First-principles data

We ran r2SCAN+U on maxwellite (NaFe(AsO₄)F) and found that its net magnetic moment μ is 0.0 μB per atom. We ran PBE on YMg₂Al (space group Cmcm) and found that its net magnetic moment μ is 0.0 μB per atom.